DFT results

Within r²SCAN+rVV10, the reaction O-WF5* + AlHMe2 → O-WHF4* + AlMe2F (ligand swap with a co-reactant; following O-H* + WF6 → O-WF5* + HF; the grafted W is bonded to one O of the surface) on OH-terminated α-cristobalite SiO2(101), 4.9 single SiOH/nm² (1.63 nm² supercell) (remark: not checked against measurements) is found to have an E_ads before reaction (negative = bound) of -1.39 eV, an energy change on going from the separated reactants to the separated products of -0.28 eV, an energy of the separated products relative to the separated reactants, at the best site found of -0.42 eV, an E_rxn with the gaseous product still adsorbed, relative to the separated reactants of -1.93 eV and a ΔE_des of the gaseous product of 1.65 eV.